Compound  System  Method  Remark  Energy of the +1/0 transition level relative to the valence-band edge of GaN [eV]
Fe on Ga's site with added H near the interface of Si3N4 on the polar faces of GaN  distance from interface 1 3.2 Å, within GaN, (0001) Ga-face in contact with Si3N4  HISS  one site in one model; its depth differs with its charge; not checked against measurements  1.25